{"formula": "Ba5Sb2Te5F6", "sg": "Pm, No. 6", "xc": "rev-vdW-DF2", "formation energy [eV/atom]": -2.4}
{"formula": "ThRu2Si2", "sg": "I4/mmm, No. 139", "xc": "r2SCAN", "hyperbolic window width ΔE [eV]": 0.00, "C*ab": 4, "L*": 72, "color coordinate a*": 0.00, "b*": 4, "lowest of the three principal plasma energies [eV]": 3.58}
{"formula": "LaNi", "sg": "Cmcm, No. 63", "xc": "r2SCAN", "crystal density [g/cm³]": 7.22, "decomposition energy (negative if stable) [meV per atom]": -15, "E_coh [eV/atom]": 4.56, "density of states at the Fermi level [per eV per atom]": 0.79}
{"formula": "BrCl (bromine monochloride)", "sg": "Cmcm, No. 63", "xc": "vdW-DF2", "formation energy [eV/atom]": -0.1}
{"formula": "LiCrS2", "sg": "I41/amd, No. 141", "xc": "r2SCAN", "maximum magnetic moment on an individual atom [Bohr magnetons]": 2.74, "μ0M [T]": 0.00, "energy of the lowest non-ferromagnetic order relative to the ferromagnetic state [meV per magnetic atom]": -7, "experiment": "LiCrS2 (phase not stated): ordered moment = 2.26 μB (for Cr, 4.2 K)"}
{"formula": "Sr3PbS4", "sg": "I4/mmm, No. 139", "xc": "r2SCAN", "separation ΔE between the top valence band and the next lower band at the hole band edge [eV]": 0.16, "closest approach in energy of the next band to the lowest conduction band in the vicinity of the CBM [eV]": 0.00, "closest approach in energy of the top valence band to the next lower band around the VBM [eV]": 0.15, "energy separation between the CBM and the opposite-spin conduction band edge [eV]": 0.00, "depth of the highest opposite-spin valence state below the valence band maximum [eV]": 0.00, "averaged effective mass of the heavier carrier type (electron or hole) [m₀]": 0.30}
{"formula": "BaCdO2", "sg": "R-3m, No. 166", "xc": "r²SCAN+rVV10", "theoretical smallest direct gap [eV]": 2.95}
{"formula": "CaZnOSe", "sg": "P63mc, No. 186", "xc": "r²SCAN with independent particles and HSE06's gap, at long wavelengths", "independent-particle birefringence Δn in the long-wavelength limit": 0.120, "independent-particle refractive index in the long-wavelength limit": 2.19}
{"formula": "GaTiO3I", "sg": "R-3, No. 148", "xc": "r²SCAN with independent particles and G0W0's gap, where absorption reaches 1 per μm", "remark": "by direct transitions alone, 0.17 eV above the indirect gap", "optical absorption edge taken at α = 1 μm⁻¹ [eV]": 3.99}
{"formula": "fluorite-type platinum dialuminide", "sg": "Fm-3m, No. 225", "xc": "r2SCAN", "absorption length at 30.4 nm (TDDFT) [nm]": 21.2, "absorption length at 58.4 nm (TDDFT) [nm]": 15.6, "reflectivity at 30.4 nm (TDDFT) [%]": 0.47, "reflectivity at 58.4 nm (TDDFT) [%]": 8.3}
{"formula": "YMgPd2", "sg": "Fm-3m, No. 225", "xc": "r2SCAN", "G-modulus [GPa]": 25, "Young's modulus (Y) [GPa]": 68}
{"formula": "Hf6N", "sg": "R-3", "xc": "r2SCAN", "formation energy [eV/atom]": -0.6}